crystal, space group, system, theory, remark, result
C2N2S3, Pnma, at 6 GPa, HSE12s, -, calculated smallest direct gap 3.553 eV; hole mass (harmonic mean over directions) 1.669 m_e
C4F6, R-3m, -, r2SCAN+rVV10, -, calculated smallest direct gap 6.498 eV
Ge6S2SeTe3, C2/m, -, HSE06 hybrid DFT, -, calculated smallest direct gap 0.493 eV
ordered BeHg0.5Zn0.5Te0.5Se1.5, Cm, +0.8% biaxial strain in the (001) plane, HSE06 hybrid DFT, -, calculated smallest direct gap 1.468 eV
C2H6Br2SSe, P2_1/c, at 0.5 GPa, DD-r2SCANH, -, calculated smallest direct gap 4.179 eV
SbAs3Se6, P2_1/m, -, N12-SX, -, calculated smallest direct gap 1.145 eV
Al2Ge2O7, P4_32_12, -, DSH, -, calculated smallest direct gap 6.882 eV
Ga4TaNb3O16, C2, -, DD-r2SCANH, -, calculated smallest direct gap 5.546 eV
yttrium bismuth copper oxide YBi2Cu3O6, C2/m, -, r2SCAN-L, -, calculated smallest direct gap 1.763 eV
Li2CuSbS4, Pc, "+2% biaxial strain in the (001) plane, other dimensions held", r2SCAN meta-GGA, -, calculated smallest direct gap 1.166 eV
ordered SnZnTe0.5S0.5Se, P3m1, at 6 GPa, Hartree-Fock, doubtful, calculated smallest direct gap 5.246 eV
Pb2HfO4, I4/mmm, on the lattice of Ba2HfO4, DFT (PBEsol), -, calculated smallest direct gap 1.791 eV
RbLiMoO4, P63, -, B1WC, -, calculated smallest direct gap 6.126 eV
Ba2HfOS3, Immm, -, SCAN0, -, calculated smallest direct gap 3.501 eV
TiSn2S4Se2, Cm, on the lattice of ZrSn2S4Se2, CAM-B3LYP, -, calculated smallest direct gap 4.178 eV
Ga3B3P2Sb4, Cm, -, mBJ, -, calculated smallest direct gap 0.838 eV